DFT results

Compound & Space group & Theory & Result & lab value \\
\hline
As1 P2 Sc3 & Pnma, no. 62 & r2SCAN & cell volume per atom 19 Å^3/atom & - \\
Ga1 Sb3 Zr5 & P6$_{3}$/mcm, no. 193 & r2SCAN & CIELAB lightness L* 76; a* (CIELAB colour) 2; CIE 1976 b* coordinate 6; C* 6 & - \\
Ga1 Ge4 S40 V20 & I$\bar{4}$, no. 82 & r2SCAN & Pugh ratio (K/G) 1.43; longitudinal acoustic velocity 5.82 km/s; speed of sound (transverse waves) 3.50 km/s; Debye-averaged speed of sound 3.87 km/s; Debye temperature (Θ$_{D}$) 440 K; κ$_{L}$,min 1.0 W/mK & - \\
Br5 Ce2 Cl1 & Pm, no. 6 & r²SCAN+U & VBM-referenced center of mass of the occupied Cl 3p partial DOS -2.80 eV & - \\
Ba3 Mo1 O9 Zr2 & C2/m, no. 12 & r²SCAN+U & band-gap shift per unit pressure -10.6 meV/GPa; calculated ∂E$_{g}$/∂(ln V) 1.76 eV; calculated logarithmic volume derivative of the minimum direct bandgap 1.73 eV; slope of ln(magnetic moment) vs. ln(volume) 0.32; bulk modulus (K) 166 GPa & - \\
C$_{8}$H$_{20}$I$_{4}$N$_{2}$Pb & P2$_{1}$/c, no. 14 & r²SCAN shifted to the HSE06 gap + SOC & long-wavelength refractive index 2.03; electronic dielectric constant 4.12; n(589 nm) 2.32; Δn (long-wavelength limit) 0.099; optical birefringence at 589 nm 0.275; photon energy at which the direct absorption coefficient reaches 1 μm⁻¹ 1.80 eV & - \\
PdS (palladium monosulfide) & P4$_{2}$/mmc, no. 131 & r2SCAN & ε$_{2}$ at 3 eV excluding the intraband (Drude) term 15; ε$_{2}$ at 5 eV excluding the intraband (Drude) term 6.5 & - \\
La2YAg2 & P4/mbm & r2SCAN & spectral width of the hyperbolic regime 0.00 eV; ⟨ε$_{2}$^inter⟩ (800–2500 nm) 48 & - \\
Al6 Ir1 La1 & P4/mmm, no. 123 & r2SCAN & bulk modulus 97 GPa & - \\
Cu2Ni3Se8 & C2/m & r2SCAN & 3d orbital population per Cu atom (occupied states) 9.6; E$_{F}$-referenced center of mass of the occupied Cu 3d partial DOS -2.99 eV; 3d orbital population per Ni atom (occupied states) 8.6; E$_{F}$-referenced center of mass of the occupied Ni 3d partial DOS -2.73 eV; 4p orbital population per Se atom (occupied states) 4.4; E$_{F}$-referenced center of mass of the occupied Se 4p partial DOS -3.80 eV & - \\
ScMo2Al & P4mm & r2SCAN & smallest molybdenum–molybdenum separation d$_{min}$ 2.67 Å; NN Mo–Al separation 2.74 Å; NN Sc–Mo separation 2.86 Å & - \\
Cu1 Ge2 Mg3 Sc3 & P$\bar{6}$2m, no. 189 & r2SCAN & 4p orbital population per Ge atom (occupied states) 3.8; E$_{F}$-referenced center of mass of the occupied Ge 4p partial DOS -2.76 eV & - \\
Cl6 Cu1 K1 Os1 & C2, no. 5 & r²SCAN+rVV10 & effective density of states in the valence band at room temperature 3.2e+20 per cm³; energy separation to the next valence band of the same spin 0.12 eV; energy separation between the spin-up and spin-down valence-band maxima 0.35 eV & - \\
Ti2TaGe & P4/mmm & r2SCAN & 3d orbital population per Ti atom (occupied states) 2.9; E$_{F}$-referenced center of mass of the occupied Ti 3d partial DOS -1.41 eV; 5d orbital population per Ta atom (occupied states) 4.1; E$_{F}$-referenced center of mass of the occupied Ta 5d partial DOS -1.47 eV; 4s orbital population per Ge atom (occupied states) 1.4; E$_{F}$-referenced center of mass of the occupied Ge 4s partial DOS -9.07 eV & - \\
9R-barium iridium trioxide & R$\bar{3}$m, no. 166 & r2SCAN & magnetic moment per atom 0.0 μB/atom & BaIrO3 (9R, C2/m): saturation moment per atom 0.006 μB (single crystal, weak ferromagnetism, approximate, below Tc) \\
Cl8 Cu2 Ru1 Tl1 & P$\bar{1}$, no. 2 & r²SCAN+rVV10 & absolute local spin moment on Cu including SOC 0.34 μB; absolute local spin moment on Ru including SOC 1.19 μB & - \\
Al3 Ge2 Sr3 & Cmcm, no. 63 & r2SCAN & ε$_{2}$ at 0.5 eV excluding the intraband (Drude) term 11; ε$_{2}$ at 0.75 eV excluding the intraband (Drude) term 19; ε$_{2}$ at 1 eV excluding the intraband (Drude) term 20; ε$_{2}$ at 1.25 eV excluding the intraband (Drude) term 18; ε$_{2}$ at 1.5 eV excluding the intraband (Drude) term 15; ε$_{2}$ at 2 eV excluding the intraband (Drude) term 15 & - \\
ErCu4Cd & F-43m & r2SCAN & smallest copper–copper separation d$_{min}$ 2.50 Å; NN Cu–Cd separation 2.95 Å; NN Er–Cu separation 2.95 Å & - \\
Ac1 Al1 O6 Pu1 & P312, no. 149 & r2SCAN & magnetic moment per atom 0.2 μB/atom & - \\
Ca1 Ir1 Si2 Zn1 & I$\bar{4}$m2, no. 119 & r2SCAN & mean Ca Bader volume 12.8 Å3; mean Ir Bader volume 24.4 Å3; mean Zn Bader volume 13.4 Å3; mean Si Bader volume 16.8 Å3 & - \\
In2 Mg1 O6 Sn1 & R3, no. 146 & r2SCAN & electron effective mass 0.25 m₀ & - \\
Br6 In1 Pb1 Tl2 & R3, no. 146 & r²SCAN+rVV10 & magnetic moment per atom 0.0 μB/atom & - \\
C$_{8}$H$_{22}$Al$_{2}$F$_{2}$N$_{2}$O$_{8}$P$_{2}$ & P$\bar{1}$, no. 2 & r²SCAN+rVV10 shifted to the HSE06 gap & photon energy at which the direct absorption coefficient reaches 1 μm⁻¹ 8.48 eV; calculated absorption edge offset above E$_{g}$ 0.82 eV; photon energy at which the direct absorption coefficient reaches 10 μm⁻¹ 9.17 eV; direct optical absorption coefficient α at λ = 589 nm 0.00 per μm; ideal solar cell efficiency for a 0.5 μm thick absorber with direct absorption only 0.0 % & - \\
Cu2 La1 Y1 & Amm2, no. 38 & r2SCAN & 450 nm reflectance 45 %; 550 nm reflectance 52 %; 633 nm reflectance 61 %; 650 nm reflectance 62 % & - \\
TiNi5Ga2 & I4/mmm & r2SCAN & NN Ni–Ga separation 2.48 Å; smallest nickel–nickel separation d$_{min}$ 2.53 Å; NN Ti–Ni separation 2.53 Å & - \\
Ca2 Ga1 In1 O5 & Cmc2$_{1}$, no. 36 & r2SCAN & effective mass of electrons along the crystallographic a axis 0.32 m₀; effective electron mass in the c direction 0.36 m₀; effective mass of electrons along the crystallographic b axis 0.38 m₀ & - \\
KNa2ThF8 & I-4m2 & HSE06 & magnitude of the largest F magnetic moment within atomic spheres 0.13 μB & - \\
AlSe (aluminium monoselenide) & R3m, no. 160 & r²SCAN+rVV10 & ΔE$_{f}$ -0.8 eV atom⁻¹ & - \\
Ca6 H2 I1 N3 & P$\bar{3}$m1, no. 164 & r2SCAN & NN Ca–N separation 2.44 Å; NN Ca–H separation 2.68 Å; NN Ca–I separation 3.25 Å & - \\
O2 Sc2 Sn1 & I4/mmm, no. 139 & r2SCAN & absorption cross section per unit volume of a small sphere in water from 400 to 700 nm 22 μm²/μm³; absorption cross section per unit volume of a small sphere in water from 700 to 1350 nm 8.1 μm²/μm³ & - \\
Al1 Br1 Hg1 Se1 & P3m1, no. 156 & r²SCAN+rVV10 shifted to the HSE06 gap & long-wavelength refractive index 2.33; electronic dielectric constant 5.41; n(589 nm) 2.52; Δn (long-wavelength limit) 0.069; optical birefringence at 589 nm 0.157; photon energy at which the direct absorption coefficient reaches 1 μm⁻¹ 2.75 eV & - \\
C$_{10}$H$_{24}$CdCl$_{2}$N$_{4}$S$_{2}$ & P$\bar{1}$, no. 2 & r²SCAN+rVV10 & Cd-site V$_{zz}$ -5.40 ×10²¹ V/m²; asymmetry parameter of the electric field gradient at Cd 0.28; S-site V$_{zz}$ 20.8 ×10²¹ V/m²; asymmetry parameter of the electric field gradient at S 0.22; magnitude of C$_{Q}$(S) 35.0 MHz; max. NQR freq. (S) 17.6 MHz & - \\